First-principles data

1. the reaction CHOH* → HCO* + H* on Ru(10-11): rev-vdW-DF2 O–H distance in the transition state, breaking bond 1.30 Å, transition-state imaginary-mode wavenumber with immobile slab atoms, sign dropped 1323 cm⁻¹, net Bader charge of the adsorbate at the transition state -0.56 e, ZPE(TS) − ZPE(reactant state) -0.21 eV
2. thin melt-quenched Ru film on fcc Cu(110), layer of 30 atoms per nm², mean of 2 samples, 108 Å² surface cell: r2SCAN + Boltzmann transport (remark: this method missed its lab check; a learned potential made the layer; so thin a layer can crystallize, which makes the result depend on the cell) 1 − p, with p the Fuchs specularity parameter (0 for specular reflection) 0.820, Δρ·d per surface, thick-film limit, averaged over current directions 10.79 μΩ cm nm, (ρ_film − ρ_0)·t/2 for a thick film with two identical surfaces, j ∥ [1-10] 10.59 μΩ cm nm, (ρ_film − ρ_0)·t/2 for a thick film with two identical surfaces, j ∥ [001] 10.98 μΩ cm nm
3. GaN, nickel at an interstitial site (Ni_{i}), charge +2, spin 1, about C3v symmetry, nucleus: Ga with 4 N at 1.84 to 2.06 Å and 1 Ni at 2.29 Å, 2.29 Å from the atom with the most spin, mean of 3 alike: PBEsol on HSE06 geometries (remark: the isotropic part lacks core polarization) ⁶⁹Ga isotropic hyperfine coupling -18.7 MHz, ⁶⁹Ga anisotropic hyperfine parameter b (A∥ = a + 2b) 0.44 MHz
4. one V atom on free-standing monolayer InSe with one Se vacancy in the upper face: r2SCAN+rVV10 (remark: not checked against measurements; leaving the opening costs more) through-sheet diffusion barrier from the deepest site 1.68 eV
5. H-covered Ge(110), reaction Si3H8(g) + H* → SiH3* + Si2H6(g) (exchange with a surface group; the two bonds swap partners) at a surface Ge atom, 1.36 nm² cell: transition-state theory on ωB97M-V//r2SCAN+rVV10 (remark: not checked against measurements; a lower path may exist) log10 of the rate in s⁻¹ per unoccupied site for gas-phase reactant at 1 Torr crossing the barrier at 300 °C -17.6, log10 of the rate in s⁻¹ per unoccupied site for gas-phase reactant at 1 Torr crossing the barrier at 400 °C -14.8, log10 of the rate in s⁻¹ per unoccupied site for gas-phase reactant at 1 Torr crossing the barrier at 500 °C -12.7, log10[k(300 °C)/s⁻¹], starting from the adsorbed state -9.6, log10[k(400 °C)/s⁻¹], starting from the adsorbed state -6.3, log10[k(500 °C)/s⁻¹], starting from the adsorbed state -3.9
6. a-InGaZnO (In:Ga:Zn = 2:1:1), Ga atom (bonded to 4 O; 2.24 Å from the defect) at an O vacancy holding one H (charge +1; as H on metal; the missing O was bonded to 1 In, 1 Ga and 2 Zn; nearest metals In at 1.9 Å, Zn at 2.0 Å, Zn at 2.1 Å, Ga at 2.2 Å and Ga at 3.6 Å): LAK on r2SCAN geometries (remark: such values missed their lab check; a learned potential made the glass) C_Q(⁷¹Ga) -14.7 MHz
7. Hf(NH2)(ads) → Hf(NH)(ads) + H(ads) on HfN(100) with mixed Hf/N termination: r2SCAN+rVV10//rev-vdW-DF2 (remark: this method puts whole depositions too far uphill; the program warned about an electronic state) energy change of the surface reaction, each species adsorbed on its own -0.56 eV
8. clean AlN(10-10) surface, C atom (bonded to H and 2 C; one of 5 alike) of intact adsorbed aniline, coverage 1.08 per nm²: r2SCAN ΔSCF on r2SCAN+rVV10 geometries (remark: not checked against measurements) core-level C 1s binding-energy shift (relative to C bonded to H and 2 C in gaseous aniline, 1.39 and 1.40 Å from its heavy neighbours) 0.47 eV, initial-state part of the C 1s shift (relative to C bonded to H and 2 C in gaseous aniline, 1.39 and 1.40 Å from its heavy neighbours) 1.71 eV, final-state (screening) part of the C 1s shift (relative to C bonded to H and 2 C in gaseous aniline, 1.39 and 1.40 Å from its heavy neighbours) -1.24 eV
9. amorphous phase of Si4O5N2, reaction Si-N + HF → Si-F + H-N of one molecule with one Si-N bond, at one 1.73 Å bond picked as typical, with the attacked Si bonded to 2 O and 2 N, and the leaving N to 3 Si at angles of 107° and 129° to the bond: r2SCAN+rVV10 (remark: barely checked against measurements; a learned potential made the glass; probably about 0.2 eV too low, to judge by coupled cluster on molecules; the attacked bond doesn't fully break) transition-state energy relative to the gas-phase molecule and pristine glass 0.86 eV, activation energy relative to the molecule's lowest-energy state next to the bond 1.33 eV
10. a shorted capacitor of monoclinic (P21/c) Hf0.5Zr0.5O2 (001) between Ru(0001) electrodes, 8 cation planes thick, ordered alloy, clamped to the polar phase's lattice, twofold axis a along the polar phase's long axis, hcp Ru strained to fit the film, abrupt single-domain model: r2SCAN+rVV10 (remark: not checked against measurements; the electrode is strained by up to 5.9%) energy difference ΔE with respect to the equivalent polar-film capacitor -15 meV per formula unit, part of the energy relative to the polar capacitor that comes from the two interfaces and the field 0.19 J/m²
11. one N atom replacing one O atom in a-InGaZnO4, at an O site originally bonded to Ga at 1.84 Å, Ga at 1.88 Å, Zn at 2.03 Å: HSE06 (relaxed in HSE06) (remark: a learned potential made the glass; not checked against measurements, and a related check on crystals missed; the RPA puts such levels lower in energy; one site in one model) transition level (1-/1+) below E_c 0.93 eV
12. otherwise H-covered Si(001)-2×1, with its top layer of Ge, band of the symmetric stretch of H bonded to B and Ge (mixed with the antisymmetric stretch of H bonded to B and Ge; one mode per cell) at the reacting site after the step B2H6(g) → BH3* + BH3(g) (at the two atoms of one dimer (bare Ge and bare Ge)), 2.4 nm² cell: rev-vdW-DF2 (remark: not checked against measurements; the product may have lower forms) IR intensity per cell from the dynamic dipole normal to the surface 0.1 km/mol